Compound & Symmetry & System & Functional & Remark & Franck–Condon energy EFC in final charge state +6, from the ground-state geometry of initial charge state +5 [eV] & Franck–Condon energy EFC in final charge state +5, from the ground-state geometry of initial charge state +6 [eV] \\
\hline
monoclinic HfO2 & P21/c & S on O's site, on the O site with 3 Hf neighbours at a mean 2.08 Å, net spin 0 μB at charge +6 and 1 μB at charge +5, in a metastable form at charge +6 & DD-r²SCAN & it has rearranged away from the named sites; the same atoms are lower as another defect; one charge is never the lowest (negative U); an unsure charge correction; such values missed their lab check & 2.30 & 2.80 \\